{"compound": "EtNH2 adsorbed on Si0.5Ge0.5(100)-(2×1), with one H on each dimer atom", "system": "molecular adsorption, coverage 0.82 nm⁻²", "method": "r2SCAN+rVV10", "remark": "one random arrangement of the alloy", "closest nonbonded contact between adsorbate H and surface Ge [angstrom]": 3.10}